Calculated properties

Task: estimate the r2SCAN+rVV10 result for monoclinic C8H4MnO4 [P2/c, monoclinic].
Answer: vibrational contribution to the free energy at 50 K 174 meV per atom, vibrational contribution to the free energy at 100 K 173 meV per atom, vibrational contribution to the free energy at 200 K 167 meV per atom, vibrational contribution to the free energy at 298 K 158 meV per atom, vibrational contribution to the free energy at 600 K 106 meV per atom and vibrational contribution to the free energy at 1000 K -3 meV per atom

Q: What does r2SCAN meta-GGA give for cubic thorium monophosphide [Fm-3m, cubic]?
A: The median phonon energy weighted by contribution to the resistivity at 77 K is 12 meV.

Task: estimate the r2SCAN+U result for trigonal FeGaO6Te [P-31c, trigonal] (300 K).
Answer: size of cubic forces relative to harmonic forces in per cent for classical thermal motion 12, percentage of the inverse lifetime of heat-carrying phonons due to four-phonon collisions 3 and percentage of κ_lat carried by phonon coherences 4

Task: estimate the r2SCAN meta-GGA result for orthorhombic BNbNi [Cmcm, orthorhombic].
Answer: maximum phonon energy 100 meV